| Crystal | Symmetry | Theory | net magnetic moment μ [Bohr magnetons per atom] |
|---|---|---|---|
| BaGe2Se6Zn | P1 | r2SCAN+rVV10 | 0.00 |
| AlCl4Cu | P3_121 | r2SCAN+rVV10 | 0.00 |
| Li6BN2H3 | I4/mmm | DFT-r2SCAN | 0.00 |
| Mn2O3(OH) | P21 | r2SCAN+U+rVV10 | 1.00 |
| Ac2Al3La | P6_3/mmc | DFT-r2SCAN | 0.00 |
| BaPb2F6 | I4/mmm | HSEsol | 0.00 |
| GaIrMg2 | F-43m | DFT-r2SCAN | 0.00 |
| BiBr3 | Cmc2_1 | r2SCAN+D4 | 0.00 |
| Na2O4RaSi | I-42m | DFT-PBEsol | 0.00 |
| AuBrCl2Cs | I4/mmm | r2SCAN+rVV10 | 0.00 |
| AcAlF6 | R-3m | r2SCAN+rVV10 | 0.00 |
| AsMgRb | P-6m2 | r2SCAN+rVV10 | 0.00 |
| Os2Re | Pnma | DFT-r2SCAN | 0.00 |
| K2O4OsRb2 | C2/m | DFT-r2SCAN | 0.00 |
| LiS6Zr3 | R-3 | r2SCAN+rVV10 | 0.00 |
| InLi3 | P6_3/mmc | DFT-PBE | 0.00 |